Simulation summary

According to DD-r²SCAN, a vacancy of O in rhombohedral LaAlO3 [R-3c] (in its lowest form at each charge) (remark: rough, as the host's stress is far from linear; not checked against measurements) has a V_rel (q = +1, E_F = VBM) of -0.7 Å3 and a relaxation volume ΔV_rel of the +1 charge state, Fermi energy at the conduction band edge of -2.1 Å3.
According to r²SCAN ΔSCF, an O atom (neighbours Zn at 1.88 Å (which has 4 O), Zn at 1.93 Å (4 O), In at 2.01 Å (5 O); 2.99 Å from the defect) at an O vacancy holding one H (charge +1; as H on metal; the missing O was bonded to 2 In and 2 Zn; nearest metals In at 2.2 Å, Zn at 2.3 Å, Zn at 3.2 Å, In at 3.3 Å and Ga at 3.5 Å) in amorphous InGaZnO4 of low density (5.24 g/cm³) (remark: not checked against measurements; a learned potential made the glass; includes a lasting rearrangement of the glass; without the cell's charged background, about 0.2 eV higher per unit of positive charge) has an oxygen 1s core-level binding energy minus its mean value in the film without defects of -0.62 eV.
According to rev-vdW-DF2//r²SCAN+rVV10, the etch step *NiCl + *Cl → NiCl2(g) (the Ni is an adatom, and takes Cl from the terrace) on NiAl(110) surface carrying 4.3 Cl atoms per nm² on its terrace (surface unit cell of 0.92 nm²) (remark: not checked against measurements; the open-shell product is less sure) has a ΔE_r for forming the separated products of 2.94 eV and a desorption energy of the gaseous product from its lowest adsorbed form found of 3.08 eV.
At the PBEsol (partly with r²SCAN force constants) + T-matrix and Boltzmann transport level, B on Si's site in 3C-SiC [F-43m] (charge -1, no free-carrier scattering, 1e20 defects/cm³) (remark: the same calculation in r2SCAN missed its lab check on dopants that give free carriers; the defect's scattering is probably a little low) shows an average phonon-defect scattering rate at 2 THz of 0.030 ns⁻¹, an average phonon-defect scattering rate at 3 THz of 0.16 ns⁻¹, an average phonon-defect scattering rate at 4 THz of 0.53 ns⁻¹, an average phonon-defect scattering rate at 6 THz of 3.0 ns⁻¹, an average phonon-defect scattering rate at 8 THz of 16 ns⁻¹ and an average phonon-defect scattering rate at 12 THz of 92 ns⁻¹.
According to r²SCAN with semicore states, an O atom (bonded to 1 In, 1 Ga and 2 Zn at 1.83 to 2.30 Å) in a-In–Ga–Zn–O with cation ratio In:Ga:Zn = 1:3:2 (pristine structure from quench run 5) (remark: such values missed their lab check; a learned potential made the glass) has a ¹⁷O quadrupole coupling constant (C_Q) of -3.22 MHz.
According to B3LYP-D4/C-PCM, the first transition state in the aqueous cleavage of the Si-C bond of SiF3-CH3 (a cluster model of a low-k organosilicate) by HF2⁻ (3 further explicit waters, etchant at 1 mol/L, associative path; at this point: Si-F forms) has a Si-C bond distance (bond to the leaving group) of 1.834 Å, a magnitude of the imaginary frequency ν‡ of 104 cm⁻¹, a d(Si–F) of the forming bond of 2.307 Å and a bond angle between the attacking and departing groups of 82 °.
At the LAK on r²SCAN geometries level, an O atom (bonded to 2 In and 1 Ga at 1.93 to 2.10 Å) in indium gallium oxide (amorphous, 3 In per 1 Ga) (pristine structure from quench run 2) (remark: such values missed their lab check; a learned potential made the glass) shows a ¹⁷O quadrupole coupling constant (C_Q) of 2.52 MHz.
According to r²SCAN-D4//ωB97X-D3(BJ), the gas-phase dissociative ionization e⁻ + MoCp(CO)2 → MoCp(CO)⁺ + CO + 2 e⁻ (remark: not checked against measurements) has a thermodynamic energy threshold E_thr at 0 K of 8.83 eV.
According to dielectric-dependent range-separated hybrid r²SCAN, Mo-substitutional Ru in freestanding ML 2H-MoS2 (remark: such values missed their lab check) has an acceptor level (0/-) above E_v of 2.41 eV, an acceptor level (0/-) below E_c of 0.35 eV and a charge-state transition energy E(0/-1) on the absolute vacuum scale of -4.25 eV.
At the rev-vdW-DF2 level, SiCl3(ads) on Mo(110) (remark: some starts fell apart, so it may be short-lived) shows a nearest surface Mo distance from adsorbate Cl of 2.58 Å, a nearest surface Mo distance from adsorbate Si of 2.44 Å and a longest Cl-Si bond length in the adsorbate of 2.23 Å.
At the optB88-vdW//rev-vdW-DF2 level, CH3N(C)CH2 adsorbate on Ni-terminated δ-Ni2Si(100) (lattice axes b < a < c) (remark: the same calculation in rev-vdW-DF2 missed its lab check) shows an E_form (ref. CH4(g), NH3(g), H2(g)) of 3.88 eV.
According to harmonic transition-state theory on r²SCAN+rVV10//rev-vdW-DF2, the conversion of NH3* and Br* to NH2* and HBr* on the mixed Mo–N termination of β-Mo2N(001) (remark: the same calculation in rev-vdW-DF2 missed its lab check on barriers) has a log₁₀(k_−1/s⁻¹), reverse step, per site with θ = 1 for each reacting adsorbate, T = 300 °C of 12.5.
According to scalar-relativistic CCSD(T), an isolated neutral Sc–Co atom pair (collision: head-on, energy: CM frame, electronic state: lowest found) (remark: not checked against measurements) has a minimum interatomic separation R_min in a collision at 1 eV of 1.457 Å, a minimum interatomic separation R_min in a collision at 3 eV of 1.392 Å, a minimum interatomic separation R_min in a collision at 10 eV of 1.266 Å, a minimum interatomic separation R_min in a collision at 30 eV of 1.103 Å, a minimum interatomic separation R_min in a collision at 100 eV of 0.885 Å and a minimum interatomic separation R_min in a collision at 300 eV of 0.691 Å.
At the RPBE//r²SCAN+rVV10 level, an inhibitor layer of (dimethylamino)trimethylsilane (bound by SiMe3(NMe2) → SiC5H14N* + ½ H2) on clean copper (100) surface (1.01 nm² surface unit cell) (remark: r2SCAN+rVV10 missed its lab check on layers' densities and losses; the full layer is unfavourable at 200 °C and 100 Pa) shows an incremental reaction energy per molecule from 1 to 2 molecules per nm² of 1.94 eV.
According to HSE06 on r²SCAN geometries, a Ga atom (neighbours O at 1.82, 1.84, 1.86 and 1.89 Å; nearest metal Ga at 2.82 Å; 2.3 Å from the defect) at interstitial H (charge 0; as H on metal; nearest metals In at 1.9 Å, Ga at 2.3 Å, In at 2.5 Å, Ga at 2.9 Å and In at 3.1 Å) in indium gallium oxide (amorphous, 1 In per 1 Ga) (remark: a learned potential made the glass; the structure isn't a minimum in HSE06; this method's Ga and In couplings were 30 to 70% too small in two measured radicals; the isotropic part lacks core polarization; this form is never the stable one in HSE06) has a ⁶⁹Ga Fermi-contact hyperfine constant of -58.7 MHz, a ⁶⁹Ga principal hyperfine coupling (smallest in magnitude) of -57.1 MHz, an intermediate-magnitude ⁶⁹Ga A-tensor principal component of -58.2 MHz and a gallium-69 principal hyperfine parameter A of largest magnitude of -60.8 MHz.
According to transition-state theory on ωB97M-V//r²SCAN+rVV10, ethanol adsorbed on methylated amorphous SiO2 with 2.8 Si-CH3/nm² and 1.4 OH/nm² (model of SiOCH) (1.45 nm² surface unit cell) (remark: not checked against measurements; one patch of a glass that a learned potential made; the slab may have a lower form) has an Arrhenius activation energy for molecular desorption (250 °C) of 0.66 eV, a log10 k_des (k_des in s⁻¹) for desorption of the intact molecule at 150 °C of 8.6, a log10 k_des (k_des in s⁻¹) for desorption of the intact molecule at 250 °C of 10.2, a log10 k_des (k_des in s⁻¹) for desorption of the intact molecule at 350 °C of 11.2 and a log10 k_des (k_des in s⁻¹) for desorption of the intact molecule at 450 °C of 11.9.